Calculated properties

Al substituting for W at the (211) twin boundary in C11b WSi2 (one solute atom per 0.85 nm²) was studied in PBEsol (remark: not checked against measurements), where its min E_seg vs. substitutional solute in bulk WSi2 (E_seg < 0: segregation favored) equals -1.28 eV.